First-principles data

| Formula | Symmetry | Functional | Mixing enthalpy with respect to P42/mnm SnO2 and P42/mnm TiO2 [meV atom⁻¹] |
|---|---|---|---|
| TiSn3O8 | Immm, orthorhombic | MS-B86bl | 22.17 |